DFT results

* Y4Ag3Zn(110) surface (space group P4/mmm), film 12.6 angstroms in thickness: GGA-PBEsol electron work function 3.4 eV
* SrMn2C2(100) surface (space group I4/mmm), film 3.5 angstroms in thickness: GGA-PBEsol electron work function 3.9 eV